First-principles data

cubic NTi3Zn [Pm-3m] / the RPA on formation and cohesion (on r2SCAN's orbitals) (remark: from hcp Ti) / energy of formation from the elements within the RPA: -0.883 eV per atom
orthorhombic CuLa4LiO8 [Cmmm], (110) surface / DFT (r2SCAN) / surface energy per unit area: 0.98 J/m²